formula  symmetry  functional  remark  mixing energy relative to RbI and RbF in the Fm-3m structure [meV atom⁻¹]
Rb2IF  P4/mmm  DFT-LDA  doubtful: the cell and its end members may not have kept one structure  292.2